Crystal & Space group & Method & Result \\
\hline
Cd3Hg2STe4 & P1, No. 1 & HSE06 & lattice constant a 4.549 Å; lattice constant b 6.403 Å; lattice constant c 12.04 Å; density 6.415 g/cm³; mean distance to the nearest neighbour 2.725 Å; shortest distance between two atoms 2.564 Å \\
La5Si2Sb & Fmmm, No. 69 & SOGGA & density of states within about 0.4 eV of the Fermi level 1.175 states/eV per atom \\